DFT results

We ran r2SCAN shifted to the HSE06 gap on K2AuH5 (space group I4mm) and found that its n(0) is 1.82, its high-frequency relative permittivity is 3.32, its index of refraction at 589 nm is 1.94, its long-wavelength birefringence is 0.128, its birefringence at a wavelength of 589 nm is 0.242 and its lowest photon energy with direct absorption coefficient α_dir ≥ 1 μm⁻¹ is 2.60 eV. We ran r2SCAN shifted to the HSE06 gap on CaZr(AsO4)2 (space group I-4m2) and found that its n(0) is 1.85, its high-frequency relative permittivity is 3.44, its index of refraction at 589 nm is 1.88, its long-wavelength birefringence is 0.119, its birefringence at a wavelength of 589 nm is 0.125 and its V-number is 47.